Computed values

Within HSE06 ΔSCF on r2SCAN geometries, an O atom (neighbours Ga at 1.92 Å (which has 4 O), Ga at 1.93 Å (4 O), Zn at 1.94 Å (3 O); 2.93 Å from the defect) at an O vacancy holding one H (charge +1; as H on metal; the missing O was bonded to 1 Ga and 3 Zn; nearest metals Ga at 1.9 Å, Zn at 2.0 Å, Zn at 2.5 Å, Zn at 2.6 Å and Zn at 3.5 Å) in amorphous Ga-Zn oxide (Ga:Zn = 1:2) (remark: not checked against measurements; a learned potential made the glass; without the cell's charged background, about 0.2 eV higher per unit of positive charge) is found to have an E<sub>B</sub>(O 1s) − ⟨E<sub>B</sub>(O 1s, defect-free film)⟩ of 0.32 eV.

An O atom (neighbours Ga at 1.90 Å (which has 5 O), In at 2.06 Å (5 O), In at 2.12 Å (6 O); 2.75 Å from the defect) at interstitial H (charge -1; as H on metal; nearest metals In at 1.8 Å, In at 2.0 Å, Ga at 2.9 Å, In at 3.1 Å and In at 3.3 Å) in a-InGaO (In:Ga = 3:1) was studied in r2SCAN ΔSCF (remark: not checked against measurements; a learned potential made the glass; usually not the lowest form at this charge; without the cell's charged background, about 0.2 eV higher per unit of positive charge), where its E<sub>B</sub>(O 1s) − ⟨E<sub>B</sub>(O 1s, defect-free film)⟩ equals 0.05 eV.